First-principles data

Within rSCAN, SrC2-II (space group C2/c) (-3% uniaxial strain along [001], other dimensions held) is found to have an electron band mass of 0.50 m_0.